Computed values

[one-shot HSE06 on r2SCAN+rVV10 orbitals and geometries] free-standing wurtzite (P6_3mc) AlN(10-10) slab with 6 cation layers, 3×2 cell, bare, doped with 1 Lu for Al per 92 Å² cell, dopants in the second cation layer (remark: not checked against measurements; the k-mesh can miss a band edge; 4f levels left out): ionisation energy (face near the dopants) = 6.26 eV, ionisation energy (far face) = 6.46 eV, electron affinity (face near the dopants) = 2.45 eV, electron affinity (far face) = 2.64 eV, calculated band gap (counting any surface states) = 3.81 eV
[r2SCAN+rVV10] free-standing ZrO2 slab (parent phase: non-polar orthorhombic Pbcn, orientation: (101), cation layers: 5), indexed on a 5.0 × 5.6 × 5.2 Å cell, bare (remark: the same calculation in HSE06 missed its lab check; the Pbcn crystal isn't quite a minimum; it may have no barrier to the lower form; only metastable; the k-mesh can miss a band edge): ionisation energy (from the bulk band edge, face with the higher vacuum level) = 6.55 eV, ionisation energy (from the bulk band edge, face with the lower vacuum level) = 6.18 eV
[r2SCAN+rVV10] a free-standing (111) film of 3 cation layers cut from polar orthorhombic (Pca21) HfO2, polar axis c, with 4 × (O replaced by 2 F) on each face per 45 Å² cell (remark: not checked against measurements; it may have no barrier to the lower form; only metastable; the k-mesh can miss a band edge): ionisation energy (polarization's positive face) = 9.56 eV, ionisation energy (polarization's negative face) = 10.20 eV, electron affinity (polarization's positive face) = 4.32 eV, electron affinity (polarization's negative face) = 4.96 eV, calculated band gap (counting any surface states) = 5.24 eV
[one-shot HSE06 on r2SCAN+rVV10 orbitals and geometries] unsupported 6-cation-layer (010) slab cleaved from ferroelectric o-Hf0.5Zr0.5O2 (Pca21), polar axis c, Hf and Zr in alternate planes, 1×2 cell, bare (remark: this method missed its lab check; it may have no barrier to the lower form; only metastable; the k-mesh can miss a band edge): ionisation energy (from the bulk band edge, face with the higher vacuum level) = 9.24 eV, ionisation energy (from the bulk band edge, face with the lower vacuum level) = 8.45 eV